LDA run on Al4 P1 Sb3 [#160], neutral Al monovacancy (site 1 of 4), 32-site supercell, all Δμ = 0 relative to the elemental phases (remark: doubtful) finished: E_f = 2.31 eV
HSE06 run on CuZrF6 [C2/m] (remark: doubtful) finished: maximum spin magnetic moment on a single atom = 0.874 μ_B
HSE06 run on Ag1 Au1 Cs10 O4 Te2 [#139] (remark: doubtful) finished: direction-averaged hole mass mh (harmonic mean) = 1.794 m0
r2SCAN run on Cu10 Hf5 Zr1 [#107] finished: E_form = -0.12 eV atom⁻¹
MS-B86bl run on Ga2 La1 Ni1 Rh1 [#129], neutral Rh antisite on the Ni site, 30-atom simulation cell finished: electronic DOS in a window of about ±0.4 eV centered on the Fermi energy = 0.565 states/eV per atom
TM run on Co7 Rh5 [#156], Ag substitutional on Rh (site 4 of 5), 20% Ag-doped finished: electronic DOS in a window of about ±0.4 eV centered on the Fermi energy = 1.060 states/eV per atom, spin polarization near EF = -25.61 %, net spin magnetization integrated over the cell = 14.29 μ_B, maximum spin magnetic moment on a single atom = 1.956 μ_B
r2SCAN run on Hf5 Zn1 [#123], neutral Hf monovacancy (site 2 of 3), 24-atom supercell, Zn-rich conditions finished: E_f = 2.32 eV
optPBE-vdW run on Bi2 Ga1 Zr6 [#189] (remark: doubtful: it includes the strain energy of another functional's geometry) finished: E_form = -0.42 eV atom⁻¹
PBEsol run on As1 P1 Sc1 Ti3 [#38] finished: E_form = -1.06 eV atom⁻¹
r2SCAN run on Ra2LuMoO6 [Fm-3m] finished: cell length a = 8.405 Å, density = 9.162 g/cc, ⟨dNN⟩ = 2.204 Å, minimum distance between any two atoms = 1.982 Å
HISS run on O2 Sn1 Zn1 [#6] finished: computed largest eigenvalue gap in the neighborhood of the Fermi level = 2.261 eV, computed E_LUMO − E_HOMO = 2.261 eV
r2SCAN run on Al3 As2 Ga1 Sb2 [#115], neutral Al antisite on the As site, 32-atom simulation cell finished: average outward displacement of the defect's nearest neighbors = 0.086 Å, maximum displacement of a host atom from its unrelaxed position = 0.113 Å
r²SCAN+rVV10 run on Al6 Co1 Rh3 Ru2 [#139] (remark: doubtful) finished: electronic DOS in a window of about ±0.4 eV centered on the Fermi energy = 0.257 states/eV per atom
r2SCAN run on C5 Ta1 Ti5 [#2] finished: cell length a = 4.349 Å, unit cell dimension b = 5.330 Å, c = 6.158 Å
r2SCAN run on Al3 Fe1 Ga3 Zn2 [#189] (remark: doubtful: the cell and its end members may not have kept one structure) finished: mixing energy relative to FeZn₂Al₆ and FeZn₂Ga₆ in the P-62m structure = -4.456 meV per atom
rVV10 run on 3R-gallium monoselenide, Ru substitutional on Ga (site 2 of 2), 1 in every 14 substituted finished: net spin magnetization integrated over the cell = 1 μ_B, maximum spin magnetic moment on a single atom = 0.548 μ_B